Relaxed structures from a DFT study of Fe on Ga's site next to interstitial N in GaN (P63mc)

They can include metastable forms and reference structures, such as a clean host or a free molecule. Learned potentials proposed many of the starting structures, and made any amorphous part.

A periodic cell (FeGa149N151, charge +1, net moment 3 μB), relaxed in r2SCAN:
301
Lattice="15.919 0 0 -7.9595 13.7863 0 0 0 15.5531" pbc="T T T"
Ga 4.776 4.596 -0.001
Ga 7.959 10.109 -0.001
N 0.539 1.527 1.572
N 3.29 1.83 1.947
N 6.399 1.847 1.944
N 9.522 1.85 1.946
N 12.626 1.859 1.95
N -1.664 4.679 1.95
N -3.21 7.372 1.946
N 3.185 7.354 1.95
N -4.768 10.078 1.944
N 4.775 10.108 1.95
N -6.308 12.778 1.947
N -0.501 2.127 1.961
N 1.578 4.587 1.957
N 4.765 4.595 1.954
N 7.947 4.604 1.951
N 11.116 4.611 1.951
N -0.002 7.354 1.954
N 6.361 7.356 1.952
N 9.537 7.359 1.951
N -1.587 10.103 1.951
N 1.595 10.108 1.951
N 7.954 10.119 1.954
N -3.164 12.855 1.953
N 0.008 12.866 1.951
N 3.182 12.868 1.954
N 6.368 12.884 1.957
Ga 4.863 0.905 2.597
Ga 7.963 0.915 2.595
Ga 11.068 0.917 2.598
Ga 3.186 3.668 2.601
Ga 6.365 3.681 2.591
Ga 9.531 3.685 2.592
Ga 12.693 3.701 2.598
Ga 4.775 6.434 2.592
Ga 7.951 6.438 2.592
Ga 11.126 6.446 2.592
Ga -1.628 6.499 2.598
Ga 1.601 6.454 2.592
Ga -3.179 9.19 2.595
Ga 0.006 9.194 2.592
Ga 3.184 9.19 2.592
Ga 6.367 9.19 2.592
Ga 9.545 9.191 2.591
Ga -4.72 11.879 2.597
Ga -1.572 11.936 2.592
Ga 1.592 11.941 2.592
Ga 4.762 11.93 2.592
Ga 7.967 11.95 2.601
Ga 1.92 0.73 2.667
Ga 14.067 0.853 2.673
Ga -0.073 3.934 2.673
N 1.604 0.912 4.538
N 4.783 0.914 4.548
N 7.957 0.917 4.547
N 3.179 3.674 4.549
N 6.363 3.675 4.544
N 9.543 3.678 4.545
N 12.725 3.682 4.549
N 1.59 6.434 4.544
N 4.772 6.434 4.545
N 7.955 6.436 4.545
N 11.138 6.439 4.545
N -3.183 9.193 4.547
N 0.002 9.191 4.545
N 3.183 9.191 4.544
N 6.365 9.193 4.545
N 9.55 9.195 4.544
N -4.768 11.944 4.548
N -1.587 11.945 4.545
N 1.593 11.946 4.545
N 4.774 11.949 4.544
N 7.959 11.954 4.549
N 11.131 0.92 4.55
N 14.3 0.916 4.569
N -0.012 3.701 4.569
N -1.599 6.444 4.55
Ga -0.007 1.842 5.16
Ga 3.205 1.847 5.204
Ga 6.374 1.841 5.193
Ga 9.54 1.843 5.193
Ga 12.703 1.854 5.212
Ga -1.622 4.615 5.212
Ga 1.603 4.607 5.204
Ga 4.778 4.599 5.186
Ga 7.953 4.599 5.186
Ga 11.127 4.604 5.188
Ga -3.194 7.36 5.193
Ga -0.002 7.357 5.19
Ga 3.185 7.356 5.188
Ga 6.364 7.354 5.186
Ga 9.544 7.356 5.186
Ga -4.775 10.103 5.193
Ga -1.589 10.108 5.188
Ga 1.592 10.11 5.187
Ga 4.773 10.107 5.188
Ga 7.957 10.106 5.186
Ga -6.365 12.844 5.204
Ga -3.174 12.861 5.191
Ga 0.002 12.865 5.188
Ga 3.179 12.866 5.19
Ga 6.363 12.851 5.204
N 0 1.838 7.113
N 3.185 1.838 7.143
N 6.367 1.84 7.141
N 9.548 1.841 7.142
N 1.591 4.597 7.145
N 4.774 4.596 7.136
N 7.955 4.598 7.137
N 11.137 4.599 7.139
N -3.188 7.354 7.142
N -0.001 7.352 7.139
N 3.182 7.353 7.138
N 6.364 7.354 7.137
N 9.547 7.355 7.137
N -4.777 10.109 7.141
N -1.592 10.109 7.139
N 1.592 10.11 7.138
N 4.774 10.111 7.138
N 7.958 10.111 7.136
N -6.367 12.866 7.143
N -3.182 12.866 7.139
N 0.001 12.867 7.139
N 3.183 12.868 7.139
N 6.366 12.867 7.145
N 12.728 1.843 7.15
N -1.6 4.599 7.15
Ga 1.59 0.92 7.775
Ga 4.781 0.916 7.78
Ga 7.958 0.918 7.781
Ga 11.135 0.917 7.784
Ga 14.325 0.921 7.774
Ga -0.003 3.676 7.774
Ga 3.186 3.68 7.781
Ga 6.366 3.678 7.779
Ga 9.546 3.679 7.78
Ga 12.724 3.682 7.788
Ga -1.595 6.441 7.784
Ga 1.591 6.439 7.782
Ga 4.774 6.435 7.778
Ga 7.956 6.435 7.778
Ga 11.138 6.437 7.78
Ga -3.184 9.192 7.781
Ga 0 9.192 7.779
Ga 3.183 9.191 7.779
Ga 6.365 9.191 7.778
Ga 9.549 9.191 7.779
Ga -4.771 11.945 7.78
Ga -1.589 11.946 7.779
Ga 1.591 11.947 7.779
Ga 4.771 11.946 7.782
Ga 7.958 11.944 7.781
N 1.59 0.92 9.726
N 4.778 0.918 9.728
N 7.959 0.918 9.731
N 11.14 0.918 9.733
N 14.326 0.921 9.726
N -0.002 3.676 9.726
N 3.184 3.678 9.729
N 6.365 3.677 9.73
N 9.548 3.678 9.731
N 12.73 3.679 9.734
N -1.593 6.436 9.733
N 1.591 6.435 9.731
N 4.774 6.434 9.73
N 7.957 6.435 9.73
N 11.14 6.435 9.731
N -3.184 9.191 9.731
N 0.001 9.19 9.73
N 3.184 9.191 9.731
N 6.366 9.192 9.73
N 9.549 9.192 9.73
N -4.774 11.947 9.728
N -1.59 11.947 9.729
N 1.592 11.947 9.73
N 4.774 11.948 9.731
N 7.958 11.947 9.729
Ga -0.003 1.84 10.361
Ga 3.189 1.84 10.359
Ga 6.369 1.839 10.367
Ga 9.549 1.84 10.369
Ga 12.73 1.84 10.365
Ga -1.596 4.598 10.365
Ga 1.592 4.597 10.363
Ga 4.776 4.597 10.37
Ga 7.957 4.598 10.369
Ga 11.138 4.598 10.372
Ga -3.187 7.354 10.369
Ga 0 7.354 10.37
Ga 3.184 7.353 10.37
Ga 6.366 7.353 10.369
Ga 9.548 7.354 10.369
Ga -4.776 10.108 10.367
Ga -1.591 10.109 10.368
Ga 1.592 10.11 10.369
Ga 4.775 10.109 10.37
Ga 7.958 10.108 10.37
Ga -6.367 12.862 10.359
Ga -3.181 12.865 10.366
Ga 0.001 12.866 10.368
Ga 3.182 12.866 10.37
Ga 6.366 12.865 10.363
N -0.002 1.839 12.318
N 3.193 1.84 12.311
N 6.37 1.839 12.319
N 9.55 1.84 12.32
N 12.73 1.841 12.318
N -1.598 4.598 12.318
N 1.595 4.596 12.317
N 4.774 4.596 12.323
N 7.957 4.597 12.321
N 11.14 4.597 12.324
N -3.187 7.353 12.32
N 0 7.352 12.323
N 3.183 7.352 12.323
N 6.365 7.354 12.322
N 9.548 7.354 12.321
N -4.776 10.107 12.319
N -1.59 10.108 12.32
N 1.592 10.109 12.322
N 4.775 10.11 12.323
N 7.958 10.111 12.323
N -6.365 12.858 12.311
N -3.18 12.865 12.317
N 0.002 12.866 12.32
N 3.185 12.867 12.323
N 6.368 12.864 12.317
Ga 1.603 0.912 12.912
Ga 14.316 0.915 12.938
Ga -0.003 3.688 12.938
Ga 4.783 0.915 12.951
Ga 7.96 0.917 12.955
Ga 11.138 0.919 12.956
Ga 3.185 3.676 12.956
Ga 6.367 3.677 12.958
Ga 9.547 3.678 12.959
Ga 12.73 3.679 12.957
Ga -1.594 6.438 12.956
Ga 1.592 6.435 12.959
Ga 4.775 6.434 12.959
Ga 7.957 6.435 12.959
Ga 11.14 6.436 12.959
Ga -3.182 9.191 12.955
Ga 0.001 9.191 12.959
Ga 3.183 9.191 12.958
Ga 6.367 9.19 12.96
Ga 9.55 9.191 12.958
Ga -4.769 11.943 12.951
Ga -1.588 11.945 12.957
Ga 1.592 11.947 12.959
Ga 4.774 11.947 12.959
Ga 7.96 11.947 12.956
N 1.631 0.896 14.858
N 4.791 0.911 14.905
N 7.962 0.915 14.907
N 11.136 0.919 14.909
N 14.308 0.912 14.895
N -0.004 3.696 14.895
N 3.181 3.671 14.918
N 6.364 3.676 14.913
N 9.546 3.679 14.912
N 12.729 3.679 14.916
N -1.596 6.44 14.909
N 1.592 6.432 14.917
N 4.774 6.432 14.914
N 7.956 6.435 14.912
N 11.138 6.437 14.912
N -3.179 9.19 14.907
N 0.003 9.189 14.913
N 3.185 9.19 14.913
N 6.368 9.192 14.914
N 9.55 9.193 14.913
N -4.762 11.939 14.905
N -1.584 11.943 14.911
N 1.595 11.946 14.913
N 4.777 11.948 14.917
N 7.962 11.953 14.918
Fe 0.025 1.823 15.434
Ga 3.209 1.833 15.537
Ga 6.378 1.838 15.543
Ga 9.544 1.841 15.545
Ga 12.719 1.844 15.545
Ga -1.606 4.606 15.545
Ga 1.591 4.594 15.546
Ga -3.19 7.357 15.545
Ga -0.002 7.353 15.549
Ga 3.185 7.354 15.548
Ga -4.771 10.1 15.543
Ga -1.588 10.106 15.549
Ga 1.593 10.109 15.55
Ga 4.775 10.108 15.548
Ga -6.351 12.848 15.537
Ga -3.172 12.86 15.547
Ga 0.005 12.865 15.549
Ga 3.182 12.868 15.549
Ga 6.368 12.868 15.546
Ga 7.954 4.599 15.55
Ga 11.132 4.602 15.55
Ga 6.366 7.353 15.551
Ga 9.545 7.355 15.55

A periodic cell (FeGa149N151, net moment 4 μB), relaxed in r2SCAN:
301
Lattice="15.919 0 0 -7.9595 13.7863 0 0 0 15.5531" pbc="T T T"
Ga 6.372 1.835 0
Ga 9.553 1.839 -0.001
Ga 1.582 4.575 0
Ga 4.769 4.589 -0.001
Ga 7.956 4.596 0.001
Ga 11.141 4.596 0.003
Ga 0.001 7.348 0.002
Ga 3.183 7.348 -0.001
Ga -3.184 7.351 -0.001
Ga 6.367 7.353 0
Ga 9.549 7.355 0.001
Ga -4.771 10.108 0
Ga -1.589 10.107 0
Ga 1.594 10.108 0.001
Ga 4.779 10.112 -0.001
Ga 7.962 10.119 -0.001
Ga 0.003 12.866 0
Ga 3.188 12.868 0.002
Ga 6.38 12.885 0
N 0.496 1.553 1.365
N 3.225 1.833 1.942
N -6.343 12.834 1.941
N -3.173 12.86 1.949
N 6.375 1.837 1.952
N 9.538 1.843 1.952
N 12.7 1.843 1.958
N -1.614 4.623 1.958
N 1.574 4.59 1.962
N 4.766 4.596 1.953
N 7.953 4.599 1.953
N 11.136 4.599 1.958
N -3.195 7.362 1.952
N -0.002 7.352 1.957
N 3.184 7.353 1.952
N 6.364 7.355 1.953
N 9.545 7.357 1.953
N -4.772 10.104 1.952
N -1.589 10.107 1.953
N 1.593 10.109 1.954
N 4.775 10.109 1.952
N 7.954 10.118 1.953
N 0.004 12.866 1.953
N 3.183 12.868 1.957
N 6.363 12.885 1.962
N -0.185 1.945 2.433
Fe 1.579 0.927 2.601
Ga 4.783 0.912 2.592
Ga 7.954 0.917 2.592
Ga 11.11 0.921 2.597
Ga 3.176 3.658 2.591
Ga 6.36 3.674 2.588
Ga 9.542 3.68 2.593
Ga 12.723 3.683 2.606
Ga 1.598 6.442 2.595
Ga 4.775 6.432 2.592
Ga 7.955 6.436 2.592
Ga 11.135 6.439 2.593
Ga -1.61 6.461 2.597
Ga -3.185 9.196 2.592
Ga 0.001 9.192 2.594
Ga 3.184 9.191 2.592
Ga 6.368 9.192 2.592
Ga 9.549 9.198 2.588
Ga -4.766 11.945 2.592
Ga -1.587 11.945 2.59
Ga 1.591 11.946 2.594
Ga 4.771 11.938 2.595
Ga 7.971 11.963 2.591
Ga 14.171 0.863 2.726
Ga -0.03 3.84 2.726
N 4.78 0.917 4.547
N 7.956 0.918 4.545
N 3.177 3.678 4.548
N 6.365 3.677 4.542
N 9.545 3.678 4.546
N 1.593 6.439 4.549
N 4.774 6.435 4.545
N 7.956 6.435 4.545
N 11.139 6.438 4.546
N -3.184 9.194 4.545
N 0 9.192 4.547
N 3.182 9.192 4.545
N 6.365 9.191 4.545
N 9.549 9.193 4.542
N -4.773 11.945 4.547
N -1.589 11.946 4.543
N 1.591 11.947 4.547
N 4.771 11.944 4.549
N 7.954 11.953 4.548
N 1.595 0.917 4.586
N 11.13 0.922 4.552
N 14.277 0.904 4.648
N -0.012 3.727 4.648
N 12.729 3.679 4.561
N -1.601 6.443 4.552
Ga -0.004 1.84 5.188
Ga 3.185 1.835 5.184
Ga 6.366 1.839 5.182
Ga 9.539 1.84 5.189
Ga 12.7 1.849 5.233
Ga -1.619 4.62 5.233
Ga 1.606 4.613 5.221
Ga 4.774 4.595 5.179
Ga 7.953 4.598 5.184
Ga 11.132 4.602 5.188
Ga -3.192 7.362 5.189
Ga -0.002 7.356 5.188
Ga 3.185 7.357 5.186
Ga 6.365 7.354 5.184
Ga 9.546 7.356 5.184
Ga -4.777 10.111 5.182
Ga -1.593 10.111 5.184
Ga 1.591 10.11 5.186
Ga 4.773 10.107 5.186
Ga 7.958 10.111 5.179
Ga 6.36 12.846 5.221
Ga -6.365 12.867 5.184
Ga -3.182 12.866 5.18
Ga -0.001 12.867 5.184
Ga 3.18 12.867 5.188
N 3.188 1.841 7.141
N 6.37 1.841 7.134
N 9.546 1.841 7.141
N 4.779 4.599 7.132
N 7.957 4.598 7.137
N 11.134 4.601 7.141
N -3.189 7.356 7.141
N -0.002 7.355 7.14
N 3.184 7.355 7.139
N 6.366 7.353 7.137
N 9.548 7.354 7.137
N -4.777 10.106 7.134
N -1.592 10.109 7.138
N 1.591 10.11 7.139
N 4.773 10.108 7.139
N 7.957 10.105 7.132
N -6.368 12.861 7.141
N -3.18 12.865 7.131
N 0 12.867 7.138
N 3.181 12.868 7.14
N -0.008 1.842 7.151
N 12.717 1.847 7.172
N -1.608 4.606 7.172
N 1.597 4.604 7.163
N 6.362 12.858 7.163
Ga 1.591 0.92 7.765
Ga 4.781 0.916 7.765
Ga 7.956 0.919 7.777
Ga 11.129 0.916 7.788
Ga 14.321 0.92 7.777
Ga -0.004 3.681 7.777
Ga 3.192 3.68 7.774
Ga 6.367 3.677 7.774
Ga 9.545 3.678 7.78
Ga 12.719 3.685 7.795
Ga -1.597 6.447 7.788
Ga 1.592 6.444 7.784
Ga 4.775 6.435 7.776
Ga 7.957 6.435 7.777
Ga 11.138 6.438 7.78
Ga -3.186 9.193 7.777
Ga -0.001 9.193 7.779
Ga 3.183 9.191 7.78
Ga 6.366 9.19 7.776
Ga 9.55 9.191 7.774
Ga -4.771 11.945 7.765
Ga -1.591 11.947 7.775
Ga 1.589 11.947 7.779
Ga 4.767 11.942 7.784
Ga 7.96 11.939 7.773
N 1.597 0.916 9.722
N 4.789 0.913 9.714
N 7.961 0.918 9.73
N 11.135 0.915 9.736
N 14.322 0.917 9.732
N -0.001 3.682 9.732
N 3.191 3.684 9.719
N 6.368 3.677 9.728
N 9.549 3.677 9.733
N 12.726 3.682 9.739
N -1.593 6.443 9.736
N 1.592 6.442 9.733
N 4.776 6.435 9.73
N 7.958 6.434 9.73
N 11.142 6.435 9.733
N -3.182 9.19 9.73
N 0.001 9.191 9.732
N 3.183 9.191 9.733
N 6.366 9.19 9.73
N 9.551 9.19 9.728
N -4.764 11.94 9.714
N -1.588 11.946 9.728
N 1.592 11.947 9.732
N 4.768 11.943 9.733
N 7.956 11.937 9.719
Ga 0.001 1.837 10.348
Ga 3.203 1.843 10.33
Ga -6.363 12.848 10.33
Ga 6.371 1.838 10.365
Ga 9.547 1.839 10.373
Ga 12.725 1.841 10.357
Ga -1.6 4.603 10.357
Ga 1.6 4.601 10.351
Ga 4.779 4.598 10.369
Ga 7.957 4.596 10.37
Ga 11.136 4.599 10.376
Ga -3.187 7.355 10.373
Ga 0.001 7.356 10.375
Ga 3.185 7.354 10.373
Ga 6.367 7.353 10.37
Ga 9.549 7.354 10.37
Ga -4.774 10.107 10.365
Ga -1.591 10.11 10.369
Ga 1.592 10.11 10.371
Ga 4.775 10.107 10.373
Ga 7.959 10.105 10.369
Ga -3.18 12.865 10.361
Ga 0 12.866 10.369
Ga 3.181 12.864 10.375
Ga 6.367 12.857 10.351
N 0.008 1.833 12.312
N 6.377 1.839 12.317
N 9.552 1.839 12.325
N 12.721 1.845 12.306
N 3.223 1.851 12.268
N -1.605 4.604 12.306
N 1.606 4.603 12.301
N 4.779 4.597 12.322
N 7.959 4.596 12.323
N 11.14 4.597 12.328
N -3.185 7.351 12.325
N 0.002 7.351 12.328
N 3.186 7.353 12.326
N 6.367 7.352 12.323
N 9.55 7.352 12.323
N -4.772 10.101 12.317
N -1.589 10.107 12.322
N 1.593 10.109 12.325
N 4.776 10.108 12.326
N 7.959 10.106 12.322
N -6.36 12.826 12.268
N -3.18 12.865 12.314
N 0.003 12.866 12.322
N 3.186 12.866 12.328
N 6.367 12.851 12.301
Ga 1.656 0.882 12.83
Ga 14.301 0.902 12.895
Ga 0.001 3.707 12.895
Ga 3.187 3.672 12.95
Ga 7.965 11.947 12.95
Ga 4.788 0.917 12.953
Ga 7.962 0.917 12.962
Ga 11.14 0.919 12.963
Ga 6.368 3.675 12.961
Ga 9.549 3.677 12.965
Ga 12.733 3.678 12.959
Ga -1.594 6.436 12.963
Ga 1.596 6.433 12.964
Ga 4.777 6.432 12.963
Ga 7.959 6.434 12.962
Ga 11.141 6.435 12.965
Ga -3.182 9.189 12.962
Ga 0.002 9.19 12.964
Ga 3.185 9.19 12.964
Ga 6.369 9.189 12.963
Ga 9.553 9.19 12.961
Ga -4.769 11.938 12.953
Ga -1.589 11.946 12.959
Ga 1.593 11.947 12.964
Ga 4.778 11.944 12.964
N 1.7 0.856 14.733
N 14.308 0.913 14.849
N -0.005 3.695 14.848
N 4.793 0.914 14.904
N 7.966 0.917 14.913
N 11.149 0.921 14.917
N 3.177 3.669 14.907
N 6.366 3.675 14.914
N 9.55 3.677 14.917
N 12.736 3.676 14.917
N -1.591 6.427 14.917
N 1.592 6.422 14.92
N 4.775 6.43 14.916
N 7.958 6.434 14.915
N 11.142 6.433 14.917
N -3.179 9.186 14.913
N 0.004 9.186 14.917
N 3.186 9.189 14.917
N 6.37 9.192 14.916
N 9.552 9.193 14.914
N -4.763 11.935 14.904
N -1.584 11.943 14.912
N 1.597 11.947 14.916
N 4.785 11.954 14.92
N 7.962 11.958 14.907
Ga 0.072 1.796 15.129
Ga 3.186 1.822 15.54
Ga -6.353 12.873 15.54
Ga -3.179 12.864 15.547
Ga 12.745 1.839 15.55
Ga -1.588 4.586 15.551

A periodic cell (FeGa149N151, charge -1, net moment 3 μB), relaxed in r2SCAN:
301
Lattice="15.919 0 0 -7.9595 13.7863 0 0 0 15.5531" pbc="T T T"
Ga 6.373 1.833 -0.001
Ga 9.543 1.833 -0.001
Ga 4.85 4.603 0.01
Ga 7.958 4.6 0.005
Ga 11.066 4.603 0.01
Ga -0.001 7.329 0.005
Ga -3.2 7.364 0.001
Ga 3.197 7.364 0.001
Ga 6.373 7.363 0.002
Ga 9.543 7.363 0.002
Ga -4.775 10.105 0.002
Ga -1.591 10.102 -0.001
Ga 1.588 10.102 -0.001
Ga 4.772 10.105 0.002
Ga 7.958 10.113 0
Ga -6.361 12.852 0.002
Ga -0.001 12.861 -0.001
Ga 6.359 12.852 0.002
Ga -1.797 4.638 0.067
Ga 1.796 4.637 0.067
N -0.001 1.831 1.964
N 3.189 1.84 1.955
N 6.37 1.839 1.956
N 9.546 1.839 1.956
N 12.727 1.84 1.954
N -1.615 4.611 1.987
N 1.613 4.611 1.988
N 4.791 4.601 1.966
N 7.958 4.6 1.96
N 11.125 4.601 1.966
N -0.001 7.35 1.959
N -3.189 7.355 1.957
N 3.186 7.355 1.957
N 6.369 7.357 1.957
N 9.547 7.357 1.957
N -4.776 10.107 1.956
N -1.593 10.107 1.954
N 1.591 10.107 1.954
N 4.774 10.107 1.956
N 7.958 10.108 1.955
N -6.365 12.856 1.959
N -3.183 12.864 1.953
N -0.001 12.864 1.954
N 3.18 12.864 1.953
N 6.363 12.856 1.958
Ga 1.573 0.927 2.566
Ga 4.773 0.918 2.587
Ga 7.958 0.917 2.593
Ga 11.144 0.918 2.587
Ga 14.344 0.927 2.566
Ga -0.001 3.648 2.551
Ga 3.2 3.667 2.605
Ga 6.373 3.674 2.601
Ga 9.543 3.674 2.601
Ga 12.716 3.667 2.605
Ga -1.596 6.443 2.609
Ga 1.594 6.443 2.61
Ga 4.779 6.437 2.597
Ga 7.958 6.436 2.597
Ga 11.137 6.437 2.597
Ga -3.187 9.193 2.594
Ga -0.001 9.191 2.591
Ga 3.184 9.193 2.594
Ga 6.368 9.194 2.594
Ga 9.549 9.194 2.594
Ga -4.778 11.949 2.591
Ga -1.594 11.947 2.591
Ga 1.591 11.947 2.591
Ga 4.775 11.949 2.591
Ga 7.958 11.952 2.59
N 1.597 0.916 4.541
N 4.779 0.917 4.543
N 7.958 0.917 4.548
N 11.137 0.917 4.543
N 14.319 0.916 4.541
N -0.001 3.685 4.531
N 4.777 6.436 4.55
N 11.14 6.436 4.55
N -3.185 9.193 4.548
N -0.001 9.194 4.545
N 3.182 9.193 4.548
N 6.366 9.192 4.548
N 9.55 9.192 4.548
N -4.774 11.946 4.546
N -1.592 11.947 4.546
N 1.59 11.947 4.546
N 4.771 11.946 4.546
N 7.958 11.946 4.546
N 3.19 3.676 4.554
N 6.37 3.675 4.553
N 9.547 3.675 4.553
N 12.727 3.676 4.554
N -1.595 6.442 4.557
N 1.592 6.442 4.557
N 7.958 6.434 4.55
Ga -0.001 1.839 5.157
Ga 3.183 1.832 5.177
Ga 6.366 1.835 5.186
Ga 9.55 1.835 5.186
Ga 12.734 1.832 5.177
Ga -1.59 4.593 5.174
Ga 1.587 4.593 5.174
Ga 4.778 4.597 5.187
Ga 7.958 4.596 5.19
Ga 11.138 4.597 5.187
Ga -3.189 7.356 5.188
Ga -0.001 7.358 5.187
Ga 3.186 7.356 5.188
Ga 6.367 7.355 5.188
Ga 9.549 7.355 5.188
Ga -4.777 10.112 5.186
Ga -1.593 10.111 5.185
Ga 1.591 10.111 5.185
Ga 4.775 10.112 5.186
Ga 7.958 10.113 5.185
Ga -6.368 12.87 5.176
Ga -3.185 12.867 5.183
Ga -0.001 12.866 5.185
Ga 3.182 12.867 5.183
Ga 6.366 12.87 5.176
N -0.001 1.836 7.121
N 3.187 1.837 7.13
N 6.367 1.837 7.139
N 9.549 1.837 7.139
N 12.729 1.837 7.129
N -1.595 4.597 7.13
N 1.592 4.597 7.13
N 4.779 4.598 7.137
N 7.958 4.597 7.142
N 11.137 4.598 7.137
N -3.189 7.356 7.138
N -0.001 7.358 7.135
N 3.187 7.356 7.138
N 6.367 7.354 7.14
N 9.549 7.354 7.14
N -4.777 10.11 7.139
N -1.593 10.111 7.139
N 1.59 10.111 7.139
N 4.774 10.11 7.139
N 7.958 10.109 7.138
N -6.368 12.863 7.13
N -3.184 12.867 7.137
N -0.001 12.866 7.139
N 3.181 12.867 7.137
N 6.365 12.863 7.13
Ga 1.592 0.917 7.76
Ga 4.774 0.919 7.778
Ga 7.958 0.919 7.779
Ga 11.143 0.919 7.778
Ga 14.324 0.917 7.76
Ga -0.001 3.672 7.762
Ga 3.185 3.674 7.765
Ga 6.366 3.676 7.779
Ga 9.55 3.676 7.779
Ga 12.731 3.674 7.765
Ga -1.594 6.437 7.765
Ga 1.591 6.437 7.766
Ga 4.775 6.434 7.779
Ga 7.958 6.435 7.779
Ga 11.141 6.434 7.779
Ga -3.186 9.192 7.779
Ga -0.001 9.193 7.78
Ga 3.183 9.192 7.779
Ga 6.367 9.192 7.778
Ga 9.55 9.192 7.778
Ga -4.778 11.949 7.775
Ga -1.594 11.949 7.779
Ga 1.591 11.949 7.779
Ga 4.775 11.949 7.775
Ga 7.958 11.95 7.773
N 1.6 0.912 9.708
N 4.775 0.919 9.729
N 7.958 0.918 9.731
N 11.141 0.919 9.729
N 14.316 0.912 9.708
N -0.002 3.671 9.715
N 3.19 3.674 9.712
N 6.367 3.676 9.729
N 9.549 3.676 9.729
N 12.726 3.674 9.712
N -1.594 6.445 9.712
N 1.591 6.445 9.712
N 4.775 6.435 9.73
N 7.958 6.435 9.73
N 11.141 6.435 9.729
N -3.185 9.192 9.731
N -0.001 9.193 9.732
N 3.182 9.192 9.731
N 6.366 9.191 9.73
N 9.55 9.191 9.73
N -4.775 11.946 9.727
N -1.593 11.948 9.731
N 1.59 11.948 9.731
N 4.772 11.946 9.727
N 7.958 11.948 9.724
Ga -0.001 1.814 10.336
Ga -1.603 4.603 10.335
Ga 1.6 4.602 10.335
Ga 3.179 1.84 10.369
Ga 6.365 1.838 10.371
Ga 9.551 1.838 10.371
Ga 12.737 1.84 10.368
Ga 4.773 4.594 10.37
Ga 7.958 4.596 10.369
Ga 11.143 4.594 10.37
Ga -3.185 7.352 10.369
Ga -0.001 7.351 10.367
Ga 3.182 7.352 10.369
Ga 6.366 7.354 10.371
Ga 9.55 7.354 10.371
Ga -4.777 10.111 10.37
Ga -1.593 10.11 10.372
Ga 1.591 10.11 10.372
Ga 4.774 10.111 10.37
Ga 7.958 10.113 10.37
Ga -6.368 12.867 10.368
Ga -3.187 12.868 10.372
Ga -0.001 12.867 10.371
Ga 3.184 12.868 10.372
Ga 6.365 12.867 10.368
N -0.001 1.779 12.268
N 3.184 1.845 12.317
N 6.368 1.838 12.321
N 9.549 1.838 12.321
N 12.733 1.845 12.317
N -1.608 4.614 12.265
N 1.604 4.613 12.266
N 4.777 4.597 12.317
N 7.958 4.598 12.318
N 11.139 4.597 12.317
N -3.187 7.353 12.322
N -0.001 7.351 12.323
N 3.184 7.353 12.322
N 6.367 7.354 12.322
N 9.549 7.354 12.322
N -4.776 10.107 12.321
N -1.592 10.108 12.324
N 1.589 10.108 12.324
N 4.773 10.106 12.321
N 7.958 10.108 12.321
N -6.365 12.857 12.313
N -3.185 12.867 12.323
N -0.001 12.866 12.323
N 3.182 12.867 12.323
N 6.362 12.856 12.313
Ga -0.002 3.623 12.826
Ga 1.597 0.914 12.981
Ga 4.771 0.923 12.966
Ga 7.958 0.919 12.963
Ga 11.146 0.923 12.966
Ga 14.319 0.914 12.981
Ga 3.171 3.68 12.973
Ga 6.367 3.677 12.959
Ga 9.549 3.677 12.959
Ga 12.745 3.68 12.973
Ga -1.594 6.421 12.953
Ga 1.591 6.42 12.954
Ga 4.776 6.43 12.961
Ga 7.958 6.434 12.961
Ga 11.14 6.43 12.961
Ga -3.186 9.189 12.96
Ga -0.001 9.185 12.964
Ga 3.183 9.189 12.96
Ga 6.367 9.193 12.961
Ga 9.549 9.193 12.961
Ga -4.779 11.947 12.965
Ga -1.595 11.948 12.963
Ga 1.592 11.948 12.963
Ga 4.777 11.947 12.965
Ga 7.958 11.952 12.961
N -0.7 3.432 14.72
N 0.699 3.429 14.722
N 1.672 0.845 14.906
N 14.244 0.845 14.906
N 4.799 0.91 14.915
N 7.958 0.909 14.915
N 11.118 0.91 14.915
N 3.326 3.679 14.918
N 6.404 3.669 14.91
N 9.512 3.669 14.91
N 12.591 3.679 14.917
N -1.612 6.437 14.916
N 1.609 6.436 14.916
N 4.789 6.442 14.917
N 7.958 6.437 14.916
N 11.127 6.442 14.917
N -3.185 9.19 14.913
N -0.001 9.173 14.919
N 3.182 9.19 14.913
N 6.367 9.193 14.914
N 9.549 9.193 14.914
N -4.763 11.924 14.915
N -1.589 11.937 14.916
N 1.586 11.937 14.916
N 4.761 11.924 14.915
N 7.958 11.937 14.913
Fe -0.002 1.816 15.417
Ga 3.187 1.834 15.544
Ga 12.73 1.834 15.544
Ga -3.185 12.863 15.549
Ga 3.182 12.863 15.549
